Computed values

Task: estimate the r2SCAN result for Mn$_3$Fe$_3$Ga$_2$ in Pmmm, No. 47.
Answer: degree of elongation of the equilibrium particle shape 1, particle flatness (Wulff model) 1.02, area-averaged γ of the equilibrium crystal shape (ECS) 1.808 J/m^2, formation energy of a 5 nm nanoparticle 0.074 eV atom⁻¹ and sphericity of the Wulff shape 0.94

Task: estimate the r2SCAN result for Sc$_2$Hf$_3$N$_4$ in P$\bar{3}$m1, No. 164.
Answer: degree of elongation of the equilibrium particle shape 1.09, particle flatness (Wulff model) 1, fractional area of the dominant set of symmetry-equivalent faces on the Wulff polyhedron 98 %, area-averaged γ of the equilibrium crystal shape (ECS) 1.60 J/m^2, formation energy of a 5 nm nanoparticle -1.698 eV atom⁻¹ and sphericity of the Wulff shape 0.81

Q: What does r2SCAN+rVV10 give for Rb$_3$I$_2$Br in Immm, No. 71?
A: The degree of elongation of the equilibrium particle shape is 1, the particle flatness (Wulff model) is 1.04, the fractional area of the dominant set of symmetry-equivalent faces on the Wulff polyhedron is 66 %, the area-averaged γ of the equilibrium crystal shape (ECS) is 0.15 J/m^2 and the formation energy of a 5 nm nanoparticle is -1.729 eV atom⁻¹.

Q: What does r2SCAN+rVV10 give for In$_3$SbTe$_2$ (IST) in Immm, No. 71?
A: The degree of elongation of the equilibrium particle shape is 1.01, the particle flatness (Wulff model) is 1.03, the area-averaged γ of the equilibrium crystal shape (ECS) is 0.457 J/m^2, the formation energy of a 5 nm nanoparticle is -0.205 eV atom⁻¹ and the sphericity of the Wulff shape is 0.89.